Simulation summary

Q: What does MACE-MPA-0 (machine-learned potential) give for the neutral H self-interstitial in RbMgH<sub>2</sub>F (P4/mmm) (40-atom supercell, referenced to the pure elements)?
A: The formation energy is 1.52 eV.

Q: What does PET-OMat-S (machine-learned potential) give for a neutral Pt monovacancy (4-fold site) in LaPt<sub>2</sub>AlSi (P4/nmm) (40-atom supercell, referenced to the pure elements)?
A: The formation energy is 1.66 eV.

Task: estimate the r2SCAN result for a neutral Al antisite on the B site in Ga<sub>4</sub>AlBP<sub>6</sub> (P3m1) (48-atom supercell, referenced to the pure elements).
Answer: formation energy -2.22 eV

Task: estimate the optPBE-vdW result for a neutral In antisite on the Ir site (4-fold site) in SrIr<sub>2</sub>In<sub>2</sub> (P4/nmm) (30-atom supercell, referenced to the pure elements) (remark: doubtful: it includes the strain energy of another functional's geometry).
Answer: formation energy 0.49 eV

Task: estimate the r2SCAN result for a neutral Sc monovacancy (site 2 of 2) in La<sub>3</sub>ScO<sub>6</sub> (R-3) (40-atom supercell, referenced to the pure elements).
Answer: formation energy 14.60 eV

Task: estimate the r2SCAN result for a neutral Mg monovacancy in Mg<sub>2</sub>Y<sub>3</sub>Ag (P4/mmm) (24-atom supercell, referenced to the pure elements).
Answer: formation energy 1.66 eV

Task: estimate the r2SCAN result for a neutral W antisite on the Mo site in WMoRu<sub>5</sub>Co (Amm2) (32-atom supercell, referenced to the pure elements).
Answer: formation energy -0.01 eV

Task: estimate the PBEsol result for a neutral N interstitial defect in Sc<sub>2</sub>Ag<sub>3</sub> (I4/mmm) (25-atom host supercell, Sc-rich regime).
Answer: formation energy -1.72 eV

Task: estimate the PBEsol result for a neutral H interstitial defect in Ta<sub>2</sub>AlC MAX phase (32-atom supercell, referenced to the pure elements).
Answer: formation energy 0.22 eV

Task: estimate the r2SCAN result for a neutral Pd antisite on the In site in PtPd<sub>2</sub>In (P4/mmm) (32-atom supercell, referenced to the pure elements).
Answer: formation energy 1.87 eV

Task: estimate the BEEF-vdW result for a neutral Pd antisite on the Sr site in SrPd<sub>4</sub>In (F-43m) (24-atom supercell, referenced to the pure elements).
Answer: formation energy 2.33 eV

Task: estimate the SG4 result for a neutral Cu interstitial in Mg14CuAl (P-6m2) (48-atom cell, from the pure elements) (remark: doubtful: it includes the strain energy of another functional's geometry).
Answer: formation energy 0.29 eV